According to r²SCAN+rVV10, the band of the Si-O stretch of OH bonded to Si (mixed with the bend of OH bonded to Si; motion of the slab's own bonds; 5 modes per cell) at the reacting site before the step O-H* + InMe3 → O-InMe2* + CH4 on hydroxylated α-cristobalite SiO2(101) (single silanols, 4.9 OH/nm²) (A_cell = 1.6 nm²) (remark: such values missed their lab check in r2SCAN+rVV10) has a harmonic wavenumber (intensity-weighted mean) of 915 cm-1 and a harmonic wavenumber with D in place of H of 873 cm-1.